DFT results

1. RuF₅* + Si(CH₃)₃* → RuF₄* + SiF(CH₃)₃* on Ru(0001): rev-vdW-DF2 (remark: this method missed its lab check; a lower minimum lies just before the saddle; further bonds break past the saddle) activation energy E_a (reference: reactants adsorbed separately) 0.48 eV
2. reaction CH₃C(O)CC(CH₃)O* + O* → CH₃C(O)CC(CH₂)O* + OH* on the Mo(110) surface: RPBE//rev-vdW-DF2 activation energy E_a (reference: reactants adsorbed separately) 1.62 eV